First-principles data

Q: What does r2SCAN+rVV10//rev-vdW-DF2 give for the reaction RuOF4* → RuOF3* + F* on Ru(0001) precovered with 9.8 O per nm² (1.02 nm² cell) (remark: the same calculation in rev-vdW-DF2 missed its lab check on clean surfaces' barriers; the layer rearranges into a higher form than its reference, and a lower one may exist; the barrier may be too high, as the path starts above the reactants' lowest state; the path may rise further; only an estimate, as no saddle converged)?
A: The transition-state energy relative to the adsorbed reactant is 0.53 eV.

Task: estimate the RPBE//rev-vdW-DF2 result for the reaction Rh(C2H4)2(acac)* → Rh(CH3C(O)CHC(CH2)O)(C2H4)2* + H* on Rh(211) precovered with 7.9 NH per nm² (1.78 nm² cell, acac: acetylacetonate) (remark: the reactant is unbound in this method, so this means little).
Answer: transition-state energy relative to the adsorbed reactant 1.39 eV

Task: estimate the r2SCAN+rVV10//rev-vdW-DF2 result for splitting of Ir(CH2CHCH)(CO)3* into co-products Ir(CO)3* and CH2CHCH* on the (211) face of iridium (remark: the same calculation in rev-vdW-DF2 missed its lab check).
Answer: transition-state energy relative to the adsorbed reactant 0.26 eV